Calculated properties

1. F-terminated wurtzite ZnO(10-10) with 11.9 F/nm², ligand transfer F* + Zn(C2H5)2 → C2H5* + ZnF(C2H5), which hands C2H5 to a top Zn atom (originally bonded to 4 F and 1 O), 1.34 nm² surface cell: rev-vdW-DF2//r2SCAN+rVV10 (remark: not checked against measurements; the surface is metastable, as it has a lower form) energy of the most strongly bound state found (relative to the separated reactants) -1.06 eV
2. (11-20) facet of α-AlF3, ligand transfer F* + HI → I* + HF, which hands I to a top Al atom (originally bonded to 5 F), 1.39 nm² surface cell: RPBE//r2SCAN+rVV10 (remark: not checked against measurements) energy of the most strongly bound state found (relative to the separated reactants) -0.19 eV, reaction energy (from the most strongly bound state found to the separated products) 0.76 eV
3. fluorinated bixbyite In2O3(111), with 3.4 F per nm², ligand transfer F* + SiCl2(CH3)2 → Cl* + SiFCl(CH3)2, which hands Cl to a top In atom (originally bonded to 3 O and 3 F), 1.78 nm² cell: rev-vdW-DF2//r2SCAN+rVV10 (remark: not checked against measurements) energy of the most strongly bound state found (relative to the separated reactants) -1.68 eV, reaction energy (from the most strongly bound state found to the separated products) 0.70 eV
4. HfF4(100), ligand transfer F* + SiCl3(CH3) → Cl* + SiFCl2(CH3), which hands Cl to a top Hf atom (originally bonded to 6 F), 1.52 nm² surface cell: r2SCAN+rVV10 (remark: not checked against measurements) energy of the most strongly bound state found (relative to the separated reactants) -1.25 eV, reaction energy (from the most strongly bound state found to the separated products) 0.97 eV